{"compound": "monoclinic Sc₂YAlN₄", "space_group": "Cm", "method": "PBE", "volume [Å³/atom]": 11.7}
{"compound": "monoclinic LiPSe₂", "space_group": "Cc", "method": "PBE", "shortest distance from P to its first shell of neighbours [Å]": 2.239, "longest distance from P to its first shell of neighbours [Å]": 2.373}
{"compound": "NbTeSe", "system": "isolated sheet", "method": "HSEsol", "computed band gap [eV]": 0.00}
{"compound": "orthorhombic MnNiF₄", "space_group": "Cmmm", "method": "PBEsol", "formation energy [eV/atom]": -1.91}
{"compound": "tetragonal RuNiAl₂", "space_group": "P4mm", "system": "+1.5% uniaxial strain parallel to [001]", "method": "LDA", "volume [Å³/atom]": 12.3}
{"compound": "orthorhombic Pd₅NiGeSi₂", "space_group": "Amm2", "method": "PBE", "lattice constant a [Å]": 3.537, "lattice constant b [Å]": 11.39, "lattice constant c [Å]": 6.405, "density [g/cm³]": 9.261, "mean distance to the nearest neighbour [Å]": 2.432}
{"compound": "HfSn₂SSe₅", "system": "isolated sheet, in-plane strain: -0.75%, biaxial", "method": "LDA", "ionization energy [eV]": 5.89}
{"compound": "orthorhombic Tb₂FeC₄", "space_group": "Ibam", "method": "PBE", "volume [Å³/atom]": 13.1}